Calculated properties

V on Si's site near the interface of SiO2 on the polar faces of 4H-SiC, 1.3 Å into the 4H-SiC from interface 2, the C face, (000-1), of 4H-SiC against SiO2, at a site bonded to 4 C | HSE06 (remark: one site in one model; one charge is only metastable; includes a wider rearrangement of the stack; not converged with the cell's size; includes rebonding) | vertical level above valence band of 4H-SiC (charge -2 to -1) 1.57 eV | relaxation energy after the vertical transition (charge -2 to -1) 1.89 eV | mass-weighted displacement ΔQ between the charge states (-1/-2) 12.2 amu^½ Å